Computed values

When an O vacancy near the interface of SiO₂ on the polar faces of GaN (interface 1 between GaN (Ga face, (0001)) and amorphous SiO₂, 1.2 Å into the SiO₂) is calculated with r2SCAN (remark: one site in one model; the same calculation in HSE06 missed its lab check), the thermodynamic charge transition level ε(+2/0) referenced to the GaN valence band maximum is 1.67 eV.
When the F_O-V_O associate in sapphire (Al₂O₃) (total magnetic moment 0 μB for q = -1 and 1 μB for q = -2) is calculated with HSE06 (remark: the same atoms are lower as another defect; from an extrapolated curve; such values missed their lab check), the E_rel (q = -2, from the q = -1 geometry) is 1.30 eV and the Huang–Rhys factor in charge state -2, starting from the geometry of charge state -1 is 22.
We ran rev-vdW-DF2 on the saddle point for O migration into the Al-terminated (100) surface of RuAl (most weakly held atom of an adsorbed O layer, 5.6 atoms per nm² (4 per cell), remainder left on the surface, between the shallow (≤ 2.15 Å) and deeper (2.15–4.3 Å) minima, both lowest-energy sites) (remark: the saddle leads to a state with another adatom moved) and found that its ν⊥(O) (lower of two modes perpendicular to the path, fixed host) is 394 1/cm and its ν⊥(O) (higher of two modes perpendicular to the path, fixed host) is 663 1/cm.
We ran rev-vdW-DF2 on an ordered monolayer of the carboxylic acid C7H6O2 (R-COOH → RCOO* + ½ H2, R = phenyl) on clean Ta-terminated θ-TaN(0001) (Γ = 3.36 molecules nm⁻², 1/cell) (remark: this kind of calculation missed its lab check; such tilts were far too large; a carboxylate has bent over, and binds through its carbon too) and found that its tilt angle of the tails relative to the surface normal is 28 °.
When Nb/Rh(100), single adatom at a close-packed step is calculated with transition-state theory on PBEsol (remark: the same calculation in r2SCAN+rVV10 missed its lab check on barriers; the prefactor is assumed, and may be tenfold off), the Γex per path for step descent at 25 °C is 0.23 s⁻¹, the Γex per path for step descent at 100 °C is 95 s⁻¹, the Γex per path for step descent at 250 °C is 92000 s⁻¹ and the Γex per path for step descent at 400 °C is 4.1e+06 s⁻¹.
We ran r2SCAN+rVV10 on interstitial Ag in ZnTe (F-43m) (remark: the guest may have taken a host atom's site) and found that its Q_Bader(Ag), q = -1 is 0.08 e.
When the transition state of the gas-phase reaction Ru(C2H5)Cp(CO)2 + C6H5OH → Ru(OC6H5)Cp(CO)2 + C2H6 (singlet path, step 2 of 2; second reactant: a molecular model of a phenolic hydroxyl; surface modeled: an oxidised carbon mask, or a resist) is calculated with ωB97X-D3(BJ), the absolute value of the imaginary frequency is 60 1/cm, the r_C–O (extra reactant–reactant bond) is 1.43 Å, the MBO of the extra C–O bond between the two reactants is 0.69 and the Hirshfeld charge of the first reactant fragment is 0.02 e.
When SiH₃Cl/IrSi(011) (b < a < c setting, Si-terminated) with 7.6 Si/nm² preadsorbed (surface cell area 1.57 nm²) is calculated with rev-vdW-DF2 (remark: this method missed its lab check on clean surfaces; an adsorbed state may be short-lived), the change in adsorbate binding energy from the clean surface (positive = weakened, negative = strengthened) is -0.01 eV.
When a ferroelectric o-phase (Pca21) Hf₀.₅Zr₀.₅O₂ (001) layer between two grounded Mo (110) contacts (8 cation planes thick, ordered alloy, bcc Mo strained to fit the film, abrupt single-domain model, polarization counted from cubic fluorite, with Ru in place of the metal of the electrode's first plane at its top interface, polarized toward the top interface, planes counted from the interface that the polarization points away from) is calculated with r2SCAN+rVV10 (remark: not checked against measurements; an electrode reconstructed), the mean net Bader charge on the cations of cation layer 7 is 2.67 e and the mean net Bader charge on the cations of cation layer 8 is 2.41 e.
When a Ni_Zr center in monoclinic ZrO₂ (P2₁/c) (total magnetic moment 1 μB for q = +1 and 2 μB for q = 0) is calculated with DD-r2SCAN (remark: the same atoms are lower as another defect; such values missed their lab check), the Eem for electron capture at q = +1 (vertical, if radiative) is 3.85 eV.
We ran r2SCAN with HSE06 band edges + a polaron self-interaction correction on a K_Mg center in MgZnO₂ (Pmc2₁) (ordered phase of the alloy) (remark: the host's gap may be too narrow; this method missed its lab check) and found that its acceptor ionization energy (−/0) is 1.42 eV and its transition level ε(−/0) measured down from the CBM is 2.45 eV.
When polar Pca2₁ ZrO₂ with cation-site Y and anion-site Cl fractions of 3.12% and 1.56% respectively (unstressed, a single quasi-random Zr₃₁YO₆₃Cl supercell, uniform P reversal in which polar and spacer layers trade places) is calculated with LDA (remark: not checked against measurements), the energy offset of the reversed-polarization state from the starting state, without dopant migration is 29.5 meV per formula unit and the Psp (half the switching charge along c) is 52.5 μC/cm2.
We ran HSE06-D3(BJ)//r2SCAN+rVV10 on the reaction Si-H* + Ta(NtBu)(NEt2)3 → Si-Ta(NtBu)(NEt2)2* + HNEt2 (ligand exchange on a hydrogen-ended surface) on Si(100)-(2×1):H (one H per dimer atom) (1.18 nm² supercell) (remark: not checked against measurements) and found that its energy change on reactant adsorption (adsorbed minus separated) is -1.13 eV, its net energy change from isolated reactants to isolated products is -0.34 eV, its ΔE_rxn (separated reactants → separated products, best site found) is -0.77 eV, its pre-desorption reaction energy E_rxn (vs. separated reactants) is -0.78 eV and its ΔE for desorption of the volatile product is 0.44 eV.
We ran BEEF-vdW on rescaled rev-vdW-DF2 geometries on atomic N on the Si/Ti-terminated C54-TiSi2(131) surface (axis order a < b < c, 1.4 N·nm⁻², most stable site) (remark: the same calculation in rev-vdW-DF2 missed its lab check on pure metals) and found that its adsorption energy of N relative to gas-phase NH₃ − 3/2 H₂ (negative = exothermic) is -0.65 eV.
When the reaction Sc(CO)2* + 3 F* → Sc vacancy + ScF3(CO)2(g) at a top Sc atom (originally bonded to 6 F) on sixfold-coordinated site on ScF₃(100) (1.62 nm² surface cell) is calculated with HSE06-D3(BJ)//r2SCAN+rVV10 (remark: not checked against measurements; a state may be metastable; includes a rearrangement of the surface; the vacancy's form may be peculiar to r2SCAN+rVV10), the ΔE_des of the etch product is 3.54 eV.
We ran TASK on r2SCAN geometries on ZnTe (space group F-43m) doped with Ga to 1.1×10²¹ cm⁻³ (6.25% substitution of Zn) (periodic impurity array (q = 0), undoped r2SCAN+rVV10 latt. params., w/o SOC) (remark: not checked against measurements) and found that its undoped-host L-valley offset EL − Ec is 0.263 eV.